First-principles data

| compound | case | functional | C-Zr separation at the saddle point (bond formed in the reaction) [Å] | Zn-F separation at the saddle point (bond formed in the reaction) [Å] | zinc-carbon distance in the transition-state geometry, for the bond that breaks [Å] | lower-bound estimate of the imaginary harmonic frequency at the transition state [cm^-1] |
|---|---|---|---|---|---|---|
| β-ZrF$_4$(100) with one added ZrF$_4$ unit | ligand transfer F* + Zn(C2H5)2 → C2H5* + ZnF(C2H5), which hands C2H5 to the added Zr atom (originally bonded to 6 F), 1.54 nm² surface cell | r2SCAN+rVV10 | 2.29 | 2.18 | 2.55 | 50 |